Simulation summary

Calculations on Ta2BP in R-3m with GGA-PBE yield an average DOS within approximately ±0.2 eV of the Fermi level of 0.372 states/eV per atom and an average band velocity magnitude at EF of 4.531 10⁵ m/s.